Within DFT (PBEsol), rutile TiO2 with 1 Ge for Ti in 8 formula units ((001) film at +2% biaxial strain, space group P1) (remark: not checked against measurements) is found to have a calculated Eg of 1.95 eV.

SF4 on a Si(100)-(2×1) slab whose dimer atoms each carry one Cl (non-dissociative adsorption, θ = 0.85 nm⁻²) was studied in RPBE-D3//r2SCAN+rVV10 (remark: not checked against measurements; at best metastable, as a reacted form is lower in r2SCAN+rVV10), where its binding energy to the surface (negative if bound) equals -0.17 eV.

Within r2SCAN meta-GGA, an In atom (bonded to 5 O at 2.05 to 2.23 Å) (the lower in coupling of 2 such) in amorphous In-Zn oxide (In:Zn = 5:1) (defect-free, quenched sample 2) (remark: such values missed their lab check, which had only other elements; a learned potential made the glass) is found to have a ¹¹⁵In C_Q of 179 MHz and an asymmetry parameter of the nuclear quadrupole interaction of 0.74.

Within rev-vdW-DF2, the reaction CH3CH2CH2CH3* → CH3CH2CH2CH2* + H* on Ni(111) (remark: not checked against measurements) is found to have a reaction energy for separately adsorbed reactants and products of 0.09 eV.

Within one-shot HSE06 on r2SCAN+rVV10 orbitals and geometries, a free-standing (111) film of 5 cation layers cut from polar orthorhombic (Pca21) ZrO2 (polar axis c, with 1 × (O replaced by 2 Cl) on each face per 46 Å² cell) (remark: not checked against measurements; it may have no barrier to the lower form; only metastable; the k-mesh can miss a band edge) is found to have an ionization potential of the positively poled surface of 7.03 eV, an E_vac − E_VBM at the negative polar surface of 8.62 eV, an electron affinity (positive polarization face) of 2.99 eV, an electron affinity χ of the negatively poled surface of 4.59 eV and a calculated Eg (counting any surface states) of 4.04 eV.

Within DFT (PBEsol), Pt(Al) in theta-CuAl2 (remark: not checked against measurements) is found to have a trace of the relaxation volume tensor of -3.4 Å³, a biaxial strain coefficient of the formation energy, (001) plane, tensile strain positive of -33 meV/% and a strain coefficient of the formation energy for uniaxial stress along [100], tension positive of -11 meV/%.

the 5-cation-layer free-standing R3 HfO2(111) slab (indexed on a 5.1 × 5.1 × 5.1 Å cell, with 4 H2O taken up on each face per 44 Å² cell, faces named by its polarization as cut) was studied in r2SCAN+rVV10 (remark: not checked against measurements; the lowest empty level may be a vacuum state; the film left that phase as it relaxed, and what it became depends on the search; some molecules are loosely bound and turn easily; sensitive to the arrangement of H; the k-mesh can miss a band edge), where its electron affinity (positive polarization face) equals 1.97 eV, its electron affinity χ of the negatively poled surface equals 0.50 eV and its calculated Eg (counting any surface states) equals 5.05 eV.

(Y, Ta) co-doped monoclinic Hf0.5Zr0.5O2 (P21/c) with 6.25% Y and 6.25% Ta on the cation sites (zero external stress, random alloy modelled by one Hf14Zr14Y2Ta2O64 SQS) was studied in HSE06 hybrid DFT, where its one third of the trace of the static dielectric tensor at fixed strain equals 18.6, its lowest principal clamped static permittivity ε^S equals 15.6, its middle principal static relative permittivity at fixed strain equals 19.3 and its largest eigenvalue of the static dielectric tensor at fixed strain equals 21.0.

Within harmonic transition-state theory on r2SCAN+rVV10//rev-vdW-DF2, BO* dissociation into B* + O* over Si-terminated PtSi(011) (axis order b < a < c) (remark: the same calculation in rev-vdW-DF2 missed its lab check on barriers; the surface itself rearranges) is found to have a log10 kb (s⁻¹ per site, unit coverages) at 300 °C of 2.6.

Within DFT (PBEsol), the step along [011] on the Al-terminated (100) surface of intermetallic RuAl (Pm-3m) (vicinal (3 -1 1), 6.3 Å terraces, step height one layer, no reconstruction, stoichiometric, lowest-energy PBEsol edge termination at mid-range μ, minimum edge CN = 6 on Al, for Ru with CN = 10 within 3.09 Å) is found to have a z − z_bulk (z along the outward normal of the vicinal surface) of -0.01 angstrom, a mean bond-length relaxation (d − d_bulk)/d_bulk of -1.5 % and a centroid of the occupied d-projected DOS with respect to EF of -2.08 eV.

Within LAK ΔSCF on r2SCAN geometries, an O atom (of a hydroxyl; neighbours Zn at 1.99 Å (which has 4 O), In at 2.16 Å (6 O), In at 2.51 Å (6 O); H at 0.971 Å; 0.97 Å from the defect) at interstitial H (charge +1; as a hydroxyl; nearest metals Zn at 2.3 Å, In at 2.5 Å, Zn at 2.6 Å, In at 2.6 Å and In at 2.8 Å) in amorphous InGaZnO_x (In/Ga/Zn molar ratio 2/2/1) (remark: a learned potential made the glass; without the cell's charged background, about 0.2 eV higher per unit of positive charge) is found to have an O 1s core-level binding energy shift relative to the O average in the defect-free film of 1.41 eV.

Within transition-state theory on rev-vdW-DF2//r2SCAN+rVV10, the reaction O-H* + MoCp2H2 → O-MoH2(C5H5)* + CpH (MoCp2H2 = bis(cyclopentadienyl)dihydridomolybdenum) at a full inhibitor layer of acetylacetone (enol) (bound by Hacac + OH* → C5H7O2* + H2O; 3.6 per nm²), less one molecule per cell, on amorphous Al2O3 with 7.2×10¹⁴ OH/cm² (supercell area 1.11 nm², p_gas = 10 Pa) (remark: not checked against measurements; an unconfirmed saddle; one patch of a glass that a learned potential made; the separated products may be too high; the slab has a lower form; with estimated vibrations) is found to have a common logarithm of the net per-site reaction rate in s⁻¹ at 150 °C, competition from other reactions ignored of -26.2, a common logarithm of the net per-site reaction rate in s⁻¹ at 250 °C, competition from other reactions ignored of -21.3 and a common logarithm of the net per-site reaction rate in s⁻¹ at 350 °C, competition from other reactions ignored of -17.9.

Within HSE06+rVV10 on r2SCAN+rVV10 geometries, one Ta atom on free-standing pristine monolayer 1H-WSe2 (remark: the same calculation in r2SCAN+rVV10 missed its lab check; the highest hop lies on one face, not in the crossing) is found to have a relative energy of the permeation transition state (reference: isolated atom) of -1.48 eV.

Within transition-state theory with Eckart tunneling on r2SCAN-D4//ωB97X-D3(BJ), the gas-phase ligand exchange Rh(hfac)(CO)2 + Al(CH3)3 → Rh(CH3)(CO)2 + Al(hfac)(CH3)2 (hfac: hexafluoroacetylacetonate) (remark: not checked against measurements; one step's saddle wasn't found in DFT; overstated, as the saddle lies below the reactants) is found to have a log10(k∞/cm³ molecule⁻¹ s⁻¹) at 100 °C of -13.7, a log10(k∞/cm³ molecule⁻¹ s⁻¹) at 200 °C of -14.1, a log10(k∞/cm³ molecule⁻¹ s⁻¹) at 300 °C of -14.3 and a log10(k∞/cm³ molecule⁻¹ s⁻¹) at 400 °C of -14.3.

Within rev-vdW-DF2//r2SCAN+rVV10, HfCp(NMe2)3 adsorbed on Ge(100)-(2×1), with one Cl on each dimer atom (coverage 0.78 per nm², reacted: split into HfC9H17N2Cl (with Cl from the surface, unbound) and C2H6N (on Ge), 1 Hf-N bond opened) (remark: not checked against measurements; other products may be lower) is found to have an energy of reactive adsorption from the gas phase, negative for exothermic adsorption of -1.30 eV.

gaseous AlCl(NCO) (name: chloro(isocyanato)aluminium) was studied in CCSD(T)//ωB97X-D3(BJ) (remark: not checked against measurements), where its vertical ionisation energy (VIE) equals 8.71 eV, its adiabatic IP equals 7.70 eV, its E(neutral) − E(anion) with both at the neutral equilibrium geometry equals 1.88 eV, its adiabatic electron affinity equals 2.41 eV and its first VDE of the corresponding monoanion equals 2.96 eV.